| compound | symmetry | system | method | lowest of the three local vibrational mode energies of P (host atoms fixed) [meV] | energy quantum of the second-highest of the three localised phosphorus vibrations with the host held fixed [meV] | highest of the three localised-mode energies of phosphorus (frozen host) [meV] |
|---|---|---|---|---|---|---|
| hexagonal tantalum mononitride | P-6m2, no. 187 | phosphorus interstitial, lowest-energy site, kick-out configuration: P on N site with the N atom ejected, P coordinated by 1 N and 6 Ta, host N off lattice sites | r2SCAN | 57 | 60 | 68 |